Computed values

a-SiO2 (4.1 OH/nm²), reaction O-H* + SiH3(NSi2H6) → O-SiH2(NSi2H6)* + H2, surface cell area 1.45 nm² by ωB97M-V//r2SCAN+rVV10 (remark: r2SCAN+rVV10 missed its lab check on barriers; one patch of a glass that a learned potential made; the slab has a lower form) → barrier height measured from the adsorbed state 1.74 eV, ΔE_TS (vs. separated reactants) 0.96 eV
β-Si3N4(0001) with 6.0 NH2 and 6.0 NH per nm², etch step (*N)2(*NH)SiF + HCl(g) + NH3(g) → (*N)2SiClF···*NH2 + NH3(g) (HCl adding across the Si-N back bond (to *NH), with NH3 as the proton's relay), 1.50 nm² cell by rev-vdW-DF2//r2SCAN+rVV10 (remark: r2SCAN+rVV10 missed its lab check on barriers; a higher saddle may lie on the way; the saddle covers only a later part of the step) → reaction barrier relative to the initial structure of the pathway 2.42 eV, transition state energy E_TS referenced to the free reactants 1.17 eV
Ge(001)-(2×1):H surface, apart from the reacting sites, reaction Si2H6(g) → SiH3* + SiH3* (dissociative adsorption; SiH3 goes to the Ge atom and SiH3 to the Si atom) at the two atoms of one dimer (bare Ge and bare Si), 2.56 nm² supercell by HSE06-D3(BJ)//r2SCAN+rVV10 (remark: r2SCAN+rVV10 missed its lab check on barriers) → ΔE‡ (from the adsorbed state) 0.74 eV, relative energy of the transition state (zero = separated reactants) 0.03 eV, E_a,rev 2.58 eV, overall reaction barrier, maximum energy rise from any state to a subsequent state 0.74 eV
Ge(001)-(2×1):H surface, apart from the reacting sites, reaction SiH2* → Si* + H2(g) (elimination from an adsorbed fragment; the group's H leaves with one of its own H atoms) bridging neighbouring atoms of two dimers in one row (Ge and Ge), 2.56 nm² supercell by HSE06-D3(BJ)//r2SCAN+rVV10 (remark: not checked against measurements) → energy barrier 1.99 eV, reverse activation energy from the adsorbed products 0.76 eV
otherwise clean Si(001)-2×1, strained by +3.0% in its plane, reaction BH2* → BH* + H* (decomposition of an adsorbed fragment; the group's H moves to a surface Si atom that is three or more bonds from its site, and its B atom bonds to a surface Si atom that is two bonds from its site) at the two atoms of one dimer (Si-BH2 and Si-H), 2.51 nm² cell by r2SCAN+rVV10 (remark: this method missed its lab check on barriers; a bare dimer is flat rather than buckled in some state; a spin crossing wasn't calculated; on this stretched face a flat dimer may be lower; the surface rearranged as it relaxed) → energy barrier 1.88 eV
otherwise unpassivated Al0.5Ga0.5N(10-10) surface, reaction NH3(g) + CH3* → NH2* + CH4(g) (exchange with a surface group; the molecule's H atom bonds to the surface group's C atom, and the rest of the molecule stays on the surface) at a surface Ga atom, adjacent N-H group, surface supercell of 1.27 nm² by RPBE//r2SCAN+rVV10 (remark: not checked against measurements; a higher saddle may lie on the way; one random arrangement of the alloy; the barrier may be largely the molecule's release from another site; the saddle covers only a later part of the step) → ΔE‡ (from the adsorbed state) 1.53 eV, relative energy of the transition state (zero = separated reactants) 0.50 eV, reverse activation energy from the adsorbed products 0.76 eV
H-free a-SiO_xC_y with 9 at.% C (cell composition Si42C10O64), reaction Si-O + NH3 → Si-NH2 + H-O of one molecule with one Si-O bond, average of 3 typical bonds by r2SCAN on r2SCAN+rVV10 geometries (remark: barely checked against measurements; the glass is a bond-switching model; probably about 0.2 eV too low, to judge by coupled cluster on molecules; at some sites the attacked bond doesn't fully break; at some sites it includes the molecule's move from another atom, where it may react more easily) → reaction barrier measured from the molecule's most stable state beside the bond 2.06 eV
fluorinated m-HfO2(-111), F areal density 18.3 × 10¹⁴ cm⁻², ligand transfer F* + AlCl(CH3)2 → CH3* + AlFCl(CH3), which hands CH3 to a top Hf atom (originally bonded to 5 F and 3 O; already with 2 CH3 in place of as many F), 1.31 nm² supercell by ωB97M-V//r2SCAN+rVV10 (remark: r2SCAN+rVV10 missed its lab check on barriers; a higher saddle may lie on the way; a surface atom is also pulled from its site; the barrier may be largely the molecule's release from another site; the starting surface has a lower form; the surface is metastable, as it has a lower form) → barrier height measured from the adsorbed state 1.53 eV, apparent activation barrier relative to the separated reactants 0.04 eV, reverse activation energy from the adsorbed products 1.11 eV, largest cumulative energy rise from any state to a later one on the reaction and desorption pathway 2.65 eV